Simulation summary

Task: estimate the HISS result for D019 AlTi3 (+1.2% biaxial strain parallel to (10-10)).
Answer: strain energy per atom 3.025 meV/atom and average in-plane stress (tensile positive) 2.869 GPa